DFT results

r2SCAN+rVV10 predicts that a surface Ta atom (bonded to 5 N, and to Sn of the adsorbate; 0.6 Å below the adsorbate-free surface's top heavy atom) beside reacted SnCl4 (split into Cl2Sn (on Ta) and 2 × Cl (on Ta)) on bare cubic TaN(100), distorted (coverage 0.65 per nm²) (remark: the thin slab distorts; the surface is metastable, as it has a lower form; other products may be lower) has a d_min(Ta–N) of 2.18 Å, a length of the longest tantalum–nitrogen bond of 2.29 Å and a d(Ta–Sn_ads) of 2.91 Å.